Computed values

IrNiSi$_4$ (R$\bar{3}$m) was studied in DFT-r2SCAN, where its e-ph resistivity at 300 K (I ∥ ab) equals 14.73 μΩ-cm, its e-ph resistivity at 300 K (I ∥ c) equals 19.60 μΩ-cm, its λ$_{ep}$ equals 0.384 and its average distance an electron travels between collisions at 300 K equals 11.89 nm.
Within DFT-PBEsol, RuPd (R$\bar{3}$m) is found to have an e-ph resistivity at 300 K (I ∥ ab) of 15.48 μΩ-cm, an e-ph resistivity at 300 K (I ∥ c) of 11.29 μΩ-cm, a λ$_{ep}$ of 0.565 and an average distance an electron travels between collisions at 300 K of 3.998 nm.
Within DFT-r2SCAN, Ti$_2$Ag$_2$Cu$_2$InAl (P$\bar{4}$m2) is found to have an e-ph resistivity at 300 K (I ∥ ab) of 25.29 μΩ-cm, an e-ph resistivity at 300 K (I ∥ c) of 24.27 μΩ-cm, a λ$_{ep}$ of 0.317 and an average distance an electron travels between collisions at 300 K of 5.745 nm.
Zr6AlC (R-3) was studied in DFT-r2SCAN (remark: doubtful), where its e-ph resistivity at 300 K (I ∥ ab) equals 157.9 μΩ-cm, its e-ph resistivity at 300 K (I ∥ c) equals 118.8 μΩ-cm, its λ$_{ep}$ equals 0.788 and its average distance an electron travels between collisions at 300 K equals 1.464 nm.